First-principles data

DFT (r2SCAN) run on Ti5Ta2Si2N10 (space group P-3m1) finished: density = 6.89 g/cc, decomposition energy (negative if stable) = 65 meV/atom, cohesive energy of the solid = 6.66 eV/atom, total density of states (TDOS) at E_F = 0.24 per eV per atom